Calculated properties

r²SCAN gives the (101) facet of HfTaSn in I4/mmm (top layer a half layer of Sn, then Ta) a workfunction of 4.57 eV. r²SCAN gives the (111) surface of Ta4CN3 in Pm-3m (ending in 4 Ta over CN3) a workfunction of 4.91 eV. r²SCAN predicts that the (101) facet of UCu2Ge2 in I4/mmm (top layer a half layer of U, then Cu) has a workfunction of 2.90 eV. r²SCAN gives the (116) facet of Sr2Cr3As2O2 in I4/mmm (top layer a half layer of Sr2O2, then Cr2.5As2 (out of Cr3As2) and Sr2O2) a workfunction of 3.14 eV.